{"compound": "LiWOF4", "space_group": "P4/n", "method": "r2SCAN+U", "E_form [eV per atom]": -2.81}
{"compound": "copper chromium diselenide (CuCrSe₂)", "space_group": "R3m", "method": "HSE06, on the structure from r2SCAN+rVV10, of the electrons alone, at long wavelengths", "index of refraction calculated with HSE06": 3.282, "optical birefringence from the HSE06 hybrid functional": 0.156}
{"compound": "SnCa₄O₅", "space_group": "I4", "method": "r2SCAN+rVV10", "net spin moment [Bohr magnetons per atom]": 0.00}
{"compound": "Nb₃La₃Sr₂O₁₄", "space_group": "C2", "method": "DFT-r2SCAN", "mass density [g/cm^3]": 5.62, "formation energy ΔE_cp relative to the most competing phases [meV per atom]": 28, "cohesion energy [eV per atom]": 6.74}
{"compound": "ordered GaSe₀.₇₅S₀.₂₅", "space_group": "P6₃/mmc", "method": "r2SCAN+rVV10", "calculated band-gap energy [eV]": 1.50}
{"compound": "IrRhSb₆", "space_group": "C2/m", "method": "DFT-HSE06", "calculated direct band gap [eV]": 0.17, "calculated energy gap including spin-orbit interaction [eV]": 0.17}
{"compound": "PtSiS (001)", "space_group": "Pbca", "method": "DFT-r2SCAN", "valence band maximum below the vacuum level [eV]": 5.93}
{"compound": "Ta₂Zr₃Hf₂HgO₁₆", "space_group": "P1", "method": "DFT-HSE06", "calculated direct band gap [eV]": 4.17}
{"compound": "PdKCsC₂", "space_group": "P4₁2₁2", "method": "DFT-PBEsol", "atomic volume [A^3/atom]": 25.9}
{"compound": "CuSm₃GeS₇", "space_group": "P6₃", "method": "DFT-HSE06", "mass density [g/cm^3]": 5.31, "formation energy ΔE_cp relative to the most competing phases [meV per atom]": -44, "expt.": "density = 5.382 g/cm³ (hexagonal, calculated from X-ray cell)"}
{"compound": "alpha-mercuric sulfide", "system": "temperature: 300", "method": "derived from AMSET without the carriers' screening of phonons (r2SCAN's bands fitted to HSE06's, with spin-orbit coupling), and from the phonons' Boltzmann equation (r2SCAN+rVV10)", "maximum n-type thermoelectric figure of merit at 900 K (κ_L scaled from 300 K)": 0.93}
{"compound": "Sr3Mg6Sn2Si3", "space_group": "P63/m", "system": "(0001) surface", "method": "DFT-r2SCAN", "remark": "may be polar", "surface energy [J/m^2]": 0.89}